According to AM05, Li1 Sb1 Sr1 (space group #187) (remark: doubtful: the gap is so narrow that the bands may be inverted) has an electron effective mass m* of 0.60 m0.

According to DFT (r2SCAN), As4 Be1 Mg1 Si2 (space group #121) has an electron effective mass m* of 0.18 m0.

At the rMGGAC level, ZrAuAl (space group F-43m) shows an electron effective mass m* of 0.34 m0.

At the DFT (r2SCAN) level, Au2 Ge1 Hg1 S2 Te2 (space group #5) (remark: doubtful) shows an electron effective mass m* of 0.35 m0.

At the rVV10 level, S2 Se1 Te1 W2 (space group #8) shows an electron effective mass m* of 0.48 m0.

According to DFT (PBEsol), K1 N1 O2 (space group #38) has an electron effective mass m* of 2.91 m0.

At the DFT (LDA) level, SrRhO6I (space group P312) shows an electron effective mass m* of 0.93 m0.

At the EV93 level, Bi1 Br4 Cd1 Cl2 In1 (space group #5) shows an electron effective mass m* of 1.12 m0.

At the DFT (PBEsol) level, Ga1 In2 N7 Sc4 (space group #160) shows an electron effective mass m* of 0.43 m0.

According to r²SCAN-L, AgPO3 (space group C2/m) has an electron effective mass m* of 0.43 m0.

At the HISS level, In5P3Sb2 (space group R3m) shows an electron effective mass m* of 0.06 m0.

At the SG4 level, CsRb2As (space group Fm-3m) shows an electron effective mass m* of 0.12 m0.

At the DFT (r2SCAN) level, As4 Ge1 Sn1 Zn2 (space group #82) shows an electron effective mass m* of 0.03 m0.

According to MGGAC, Ag2 Cl6 In1 K1 (space group #148) has an electron effective mass m* of 0.66 m0.

At the DFT (r2SCAN) level, Li1 Na1 Se1 (space group #216) shows an electron effective mass m* of 0.29 m0.

According to DFT (r2SCAN), Al5 Ga1 N5 Sb1 (space group #146) has an electron effective mass m* of 0.22 m0.

According to r²SCAN+D3(BJ)-ATM, Al2 Li2 S1 Se3 (space group #5) has an electron effective mass m* of 0.41 m0.

At the hybrid DFT (HSE06) level, H6 Na1 Ru1 Sc1 (space group #216) shows an electron effective mass m* of 0.85 m0.

According to r²SCAN+D3(BJ), Br1 Cl1 I6 Mg4 (space group #8) has an electron effective mass m* of 0.49 m0.

At the r²SCAN+rVV10 level, Ag1 Ga2 Na1 S4 (space group #82) shows an electron effective mass m* of 0.22 m0.

According to r²SCAN+D3(BJ)-ATM, Ca3 Ge1 O8 Sr3 (space group #12) has an electron effective mass m* of 0.41 m0.

According to r²SCAN+D3(BJ)-ATM, Ba2Sr2SSe3 (space group Pmmm) (remark: doubtful) has an electron effective mass m* of 0.41 m0.

According to LMBJ, ScInS2 (space group R3m) has an electron effective mass m* of 0.35 m0.

At the DFT (r2SCAN) level, Zn3PCl3 (space group Pm) shows an electron effective mass m* of 0.30 m0.

At the revTPSS level, Nb1 Os1 Sb1 (space group #216) (remark: doubtful: the gap is so narrow that the bands may be inverted) shows an electron effective mass m* of 0.29 m0.

At the DFT (LDA) level, Sr6SnS8 (space group Fm-3m) shows an electron effective mass m* of 0.35 m0.

At the DFT (r2SCAN) level, Ag1 Cu1 F8 Sr2 (space group #69) shows an electron effective mass m* of 2.10 m0.

At the r²SCAN+D3(BJ)-ATM level, BaBeSnO4 (space group Cm) shows an electron effective mass m* of 0.47 m0.

At the MGGAC level, As3 K1 Mg4 (space group #123) shows an electron effective mass m* of 0.41 m0.

At the r²SCAN+D3(BJ) level, Al4HfTiO10 (space group Amm2) shows an electron effective mass m* of 3.98 m0.

At the WC level, Br2 Cl1 In1 Sr1 (space group #11) shows an electron effective mass m* of 0.93 m0.

At the BLYP level, In2 Mg1 Te4 (space group #111) shows an electron effective mass m* of 0.11 m0.